DFT-HSE06 gives YScZr6Cu4 in #107 a compression modulus of 93 GPa. DFT-PBEsol gives La2Y2Ge2O in #139 a compression modulus of 81 GPa.